Hf6NiTe2 (P31m), neutral Te interstitial, 27-atom cell by r2SCAN meta-GGA => density of states within about 0.4 eV of the Fermi energy 0.671 states/eV per atom